Q: What does PBE0-D3(BJ) give for gaseous CH3C(CH2)CH3?
A: The d_min(C-H) is 1.080 angstrom, the max. C-H bond length is 1.09 angstrom, the shortest C–C bond is 1.330 angstrom and the r_max(C–C) is 1.50 angstrom.

Q: What does ωB97X-D3(BJ) give for gaseous NiPr⁺ (doublet, rearranged, cation of: isopropylnitrene)?
A: The d_min(C–H) is 1.088 angstrom, the shortest C-C distance is 1.496 Å and the d_min(C–N) is 1.239 angstrom.

Task: estimate the PBE0-D3(BJ) result for gaseous cyclo[C(C(CH2)(CH3))CHCHC(CH3)CHCH].
Answer: d_min(C-H) 1.080 angstrom, max. C-H bond length 1.09 angstrom, shortest C–C bond 1.330 angstrom and r_max(C–C) 1.50 angstrom

Q: What does ωB97X-D3(BJ) give for gaseous C2H5Br⁻ (doublet, in loosely held pieces, anion of: bromoethane)?
A: The d_min(C–H) is 1.083 angstrom and the C–C distance is 1.487 angstrom.

Task: estimate the PBE0-D3(BJ) result for gaseous CH3N(CH3)CHCH2.
Answer: d_min(C-H) 1.080 angstrom, max. C-H bond length 1.10 angstrom, C-C distance 1.34 Å, d_min(C-N) 1.370 angstrom and max. C-N bond length 1.44 angstrom

Task: estimate the PBE0-D3(BJ) result for gaseous CH3CH2CH2CH2CH3.
Answer: d_min(C-H) 1.090 angstrom, max. C-H bond length 1.10 angstrom and C-C distance 1.52 Å

Task: estimate the PBE0-D3(BJ) result for gaseous CH3CH(CH3)NCHCHNC(CH2)CH3.
Answer: d_min(C-H) 1.080 angstrom, max. C-H bond length 1.10 angstrom, shortest C–C bond 1.330 angstrom, r_max(C–C) 1.52 angstrom, d_min(C-N) 1.260 angstrom and max. C-N bond length 1.45 angstrom